Computed values

When Cr migration by the interstitial mechanism in Ni2Si (space group Pnma) (axes b < a < c) is calculated with RPBE on r2SCAN geometries, the transition-state chromium magnetic moment is 1.70 Bohr magnetons.

We ran optB86b-vdW on r2SCAN geometries on substitutional Cr on the Mo site in cubic Mo3Al (space group Pm-3n, No. 223) and found that its Cr magnetic moment is 0 Bohr magnetons.